DFT results

| Formula | Symmetry | Case | Theory | Remark | Result |
|---|---|---|---|---|---|
| rhombohedral CaIrGe2 | R-3m | - | HSE12s | without LO-TO splitting | highest zone-center phonon frequency 221 cm-1 |
| monoclinic Na2Ga2O2SSe | Pm | - | LDA | - | hole mass (harmonic mean over directions) 0.691 m_e |
| tetragonal Ga2SiTe | I-42d | ε_[001] = +1%, uniaxial | r2SCAN | - | lattice constant a 5.890 Å; lattice constant c 11.95 Å; density 4.730 g/cm³; mean distance to the nearest neighbour 2.489 Å; shortest distance from Ga to its first shell of neighbours 2.404 Å; longest distance from Ga to its first shell of neighbours 2.404 Å |
| monoclinic TaB2F8 | C2/m | - | r2SCAN | doubtful: it includes the strain energy of another functional's geometry | formation energy -2.51 eV/atom |
| Y3GaC | Pm-3m | - | HSE03 | - | computed band gap 0.00 eV |
| Ca2FeO3 | P-3m1 | - | PBEsol | - | largest spin moment on one atom 3.524 μB |
| orthorhombic Sr5Se4Te | Immm | in the Ba5Se4Te lattice | PBEsol | without LO-TO splitting | highest zone-center phonon frequency 147 cm-1 |
| trigonal Cu3Ir4Ge2 | P-3m1 | - | LDA | doubtful: it includes the strain energy of another functional's geometry | formation energy -0.05 eV/atom |
| hexagonal TiNb2N3 | P6_3/mmc | - | HSE06 | - | computed band gap 0.00 eV |
| tetragonal TiMo2CN2 | I4mm | - | PET-OMAD-S (machine-learned potential) | - | volume 10.0 Å³/atom |
| tetragonal MoWO6 | P4/n | - | r2SCAN | - | formation energy -2.17 eV/atom |
| orthorhombic ReMoB2 | Amm2 | in the ReCrB2 lattice | PBEsol | - | density of states within about 0.2 eV of the Fermi level 0.386 states/eV per atom; mean Fermi velocity 6.915 10⁵ m/s |
| tetragonal Mg2LaSi2 | P4/mmm | - | PBEsol | - | resistivity from phonons at 300 K (in the basal plane) 15.39 μΩ cm; resistivity from phonons at 300 K (along c) 31.66 μΩ cm; electron-phonon coupling constant λ 0.241; electrons' mean free path at 300 K 12.62 nm |
| monoclinic As4Se3Te3 | Cm | -3% isotropic strain within the (100) plane | r2SCAN+D3(BJ) | without LO-TO splitting | highest zone-center phonon frequency 246 cm-1 |
| orthorhombic Al5As3Sb2 | Imm2 | +2% isotropic strain within the (001) plane | r2SCAN0 | - | computed band gap 2.30 eV |
| monoclinic V10CuAg | C2/m | - | rMS-RPBEl | doubtful: it includes the strain energy of another functional's geometry | formation energy 0.09 eV/atom |